Calculations on the (001) surface of monoclinic AlNbO4 [C2/m] (6.2 Å film) with PBE yield an ionisation energy of 6.80 eV.
Calculations on tetragonal ordered ZnSe$_{0.2}$Te$_{0.8}$ (100) [I$\bar{4}$] (4.7 Å film) with HSE06@PBE yield an ionisation energy of 6.10 eV.
With PBEsol+D3, we obtain for a free-standing 2D crystal of monoclinic As$_{2}$Se$_{3}$ (arsenic selenide) [P2$_{1}$/c] (2 layers) an ionisation energy of 5.15 eV.
Calculations on the (100) surface of In3Ga2As5 [Imm2] (6.3 Å film) with WC yield an ionisation energy of 4.97 eV.
With vdW-DF-cx, we obtain for a (10-11) film of CaZn2Sb2 (about 14 Å thick, with Mg for the outermost Zn) an ionisation energy of 3.32 eV.
Calculations on a free-standing 2D crystal of ordered SnS$_{0.5}$Se$_{0.5}$ with rSCAN yield an ionisation energy of 4.43 eV.
With optB88-vdW, we obtain for a free-standing 2D crystal of monoclinic HfSSe [C2/m] (2 layers) an ionisation energy of 6.12 eV.
With PBEsol, we obtain for a sheet of HfSn3S8 an ionisation energy of 6.55 eV.
Calculations on a free-standing 2D crystal of trigonal Si$_{3}$H [P$\bar{3}$m1] (2 layers) with LAK yield an ionisation energy of 4.90 eV.
Calculations on the ordered PbS$_{0.25}$Se$_{0.25}$Te$_{0.5}$ (010) surface [#12] (8.8 Å film) with r2SCAN yield an ionisation energy of 4.86 eV.
Calculations on a sheet of SnSb2Te4 [R-3m] (2 layers) with rVV10 yield an ionisation energy of 4.91 eV.
Calculations on low-cristobalite gallium phosphate (110) (4.8 Å film) with LDA yield an ionisation energy of 8.62 eV.
Calculations on a free-standing 2D crystal of 1T-tin diselenide (2 layers) with LDA yield an ionisation energy of 6.13 eV.
Calculations on orthorhombic vanadium(V) oxide (010) [Pmmn] (11.5 Å film) with PBEsol yield an ionisation energy of 6.63 eV.
With PBE+D4, we obtain for trigonal InGa$_{2}$AsSb$_{2}$ (11$\bar{2}$0) [P3m1] (4.3 Å film) an ionisation energy of 4.80 eV.
Calculations on a (001)-oriented slab of AlN (aluminum nitride) (about 10 Å thick, with Sc for the outermost Al) with r²SCAN+rVV10 yield an ionisation energy of 2.62 eV.
With r²SCAN+D3(BJ), we obtain for a free-standing 2D crystal of trigonal WSSe [P3m1] (2 layers) an ionisation energy of 4.72 eV.
Calculations on a sheet of SnCdSSe [R3m] (1 layer) with rev-vdW-DF2 (remark: doubtful) yield an ionisation energy of 5.63 eV.
Calculations on a free-standing 2D crystal of α-titanium nitride bromide (2 layers) with LDA yield an ionisation energy of 6.46 eV.
With LDA, we obtain for the (110) surface of CsSc3Au2Te6 [C2/m] (4.0 Å film) an ionisation energy of 5.15 eV.
With PBE, we obtain for the (110) surface of SiO2 [C2221] (4.4 Å film) an ionisation energy of 8.33 eV. Measurements on SiO2 (amorphous) find an ionisation energy of 9.4 eV.
With PBE, we obtain for trigonal CdZnSeTe (11$\bar{2}$0) [P3m1] (6.4 Å film) an ionisation energy of 5.58 eV.
Calculations on a free-standing 2D crystal of rhombohedral BiSbSeTe$_{2}$ [R3m] (2 layers) with LDA (remark: doubtful) yield an ionisation energy of 4.68 eV.
With PBEsol, we obtain for monoclinic ordered In$_{0.25}$Ga$_{0.75}$As (010) [Cm] (8.3 Å film) an ionisation energy of 5.11 eV.